Simulation summary

Within r2SCAN, the Pd3Au2Al (010) surface [Cmmm] (t_film = 12.4 Å) is found to have a surface energy of 1.53 J/m2.

the MgZn3Se3Te (11-20) surface [R3m] (t_film = 6.2 Å) was studied in PBEsol, where its surface energy equals 0.41 J/m2.

Within SevenNet-0 (machine-learned potential), the (100) surface of Sc4Ru3Co [I4/mmm] (8.9 Å film) is found to have a surface energy of 1.65 J/m2.

the Pd5Au4Ag2 (010) surface [P-1] (t_film = 14.5 Å) was studied in EAM (force field), where its surface energy equals 1.41 J/m2.

Within SevenNet-0 (machine-learned potential), the TiVFeCo (110) surface [F-43m] (t_film = 8.2 Å) is found to have a surface energy of 1.56 J/m2.

Within r2SCAN, the TiMn2O6 (10-10) surface [P-31m] (t_film = 12.4 Å) (remark: not the ground state) is found to have a surface energy of 2.05 J/m2.

the RbY2TlS4 (11-20) surface [P-6m2] (t_film = 6.0 Å) was studied in MACE-MPA-0 (machine-learned potential), where its surface energy equals 0.66 J/m2.

the Zr2NbAu (110) surface [P4/mmm] (t_film = 4.8 Å) was studied in SCAN+rVV10 (remark: doubtful: it includes the strain energy of another functional's geometry), where its surface energy equals 1.87 J/m2.

Within PBEsol, the Ba3Zn4Ge2 (110) surface [C2/m] (t_film = 12.4 Å) is found to have a surface energy of 0.83 J/m2.

Within r2SCAN, the GaInAs2 (110) surface [Pmc2_1] (t_film = 10.7 Å) is found to have a surface energy of 0.52 J/m2.

Within r2SCAN, the In2Se (110) surface [C2/m] (t_film = 7.8 Å) (remark: doubtful: it includes the strain energy of another functional's geometry) is found to have a surface energy of 0.24 J/m2.

Within r²SCAN+SOC, the Li2AuSn2 (001) surface [I4_1/amd] (t_film = 4.9 Å) (remark: doubtful: it includes the strain energy of another functional's geometry) is found to have a surface energy of 0.84 J/m2.

Within r²SCAN+SOC, the TiWMoAl (110) surface [F-43m] (t_film = 4.4 Å) is found to have a surface energy of 2.29 J/m2.

Within HISS, the Ir5CoAl4 (110) surface [P4/mmm] (t_film = 4.2 Å) (remark: doubtful: it includes the strain energy of another functional's geometry) is found to have a surface energy of 2.77 J/m2.

Within PBEsol, the (100) surface of MgHgSe2 [Pna21] (11.1 Å film) is found to have a surface energy of 0.29 J/m2.

Within BEEF-vdW, the MoRh2Cu (100) surface [I4/mmm] (t_film = 7.7 Å) (remark: doubtful: it includes the strain energy of another functional's geometry) is found to have a surface energy of 2.41 J/m2.

Within LDA, the AlNbCN (11-20) surface [P3m1] (t_film = 6.4 Å) (remark: doubtful: it includes the strain energy of another functional's geometry) is found to have a surface energy of 1.94 J/m2.

Within PBEsol, the YbZnPb (10-10) surface [P6_3mc] (t_film = 16.3 Å) is found to have a surface energy of 1.07 J/m2.

Within N12, the (0001) surface of Ca3WN3 [P63/m] (5.0 Å film) (remark: doubtful: it includes the strain energy of another functional's geometry) is found to have a surface energy of 0.62 J/m2.

Within r2SCAN, the (100) surface of ThZn4 [I4/mmm] (6.3 Å film) is found to have a surface energy of 1.47 J/m2.

the Zr2Pt3Si4 (110) surface [Cmce] (t_film = 7.6 Å) was studied in PBEsol, where its surface energy equals 1.65 J/m2.

Within rev-vdW-DF2, the Pd6AuSb2 (010) surface [C2/m] (t_film = 8.3 Å) (remark: doubtful: it includes the strain energy of another functional's geometry) is found to have a surface energy of 1.24 J/m2.

the RbCo2Se2 (101) surface [I4/mmm] (t_film = 3.7 Å) was studied in r2SCAN (remark: doubtful: it includes the strain energy of another functional's geometry), where its surface energy equals 0.43 J/m2.

Within HSE06, the (010) surface of IrSi [P21/c] (11.4 Å film) (remark: doubtful: it includes the strain energy of another functional's geometry) is found to have a surface energy of 2.37 J/m2.